First-principles data

Within ωB97M-V/SMD//B3LYP-D4 with no outer waters, aqueous [Hf(C2H4NO2)(OH)3(H2O)2] (distorted pentagonal bipyramidal, singlet, ligand bound by 1 O on N and 1 carbonyl O, protonated at amide N; ligand, in any protonation state: acetohydroxamate) is found to have a Wiberg bond order from Hf to the ligand's O on N of 0.48, a Wiberg bond order from Hf to the ligand's carbonyl O of 0.38, a smallest Hf–O(hydroxide) Wiberg bond index (WBI) of 0.68, a maximum Hf–OH Wiberg bond index of 0.79, a smallest Hf–O(water) Wiberg bond index (WBI) of 0.28 and a largest Hf–O(water) Wiberg bond index of 0.30.
aqueous [Hf(NH2O)(OH)(H2O)5]²⁺ (distorted dodecahedral, singlet, ligand bound by 1 O on N and 1 amine N; ligand, in any protonation state: hydroxylamine) was studied in ωB97M-V/SMD//B3LYP-D4 with no outer waters, where its Wiberg bond order from Hf to the ligand's O on N equals 0.68, its Wiberg index of the hafnium–amine nitrogen bond equals 0.43, its hafnium–hydroxo Wiberg bond order (WBO) equals 0.84, its smallest Hf–O(water) Wiberg bond index (WBI) equals 0.31 and its largest Hf–O(water) Wiberg bond index equals 0.37.